r2SCAN+rVV10 gives an O atom (in C7H6O; bonded to C, and to Si of the surface) of reacted benzaldehyde (inserted into a surface Si-N bond) on amorphous Si3N4 with 4.3 NH2 and 4.3 NH per nm² (coverage 0.86 per nm²) (remark: one small patch, and a learned potential made the glass; the surface is metastable, as it has a lower form; other products may be lower) a d(O–C) of 1.41 Å, a d(O–Si_surf) of 1.67 Å and a perpendicular height above the outermost heavy atom of the adsorbate-free substrate of -0.9 Å.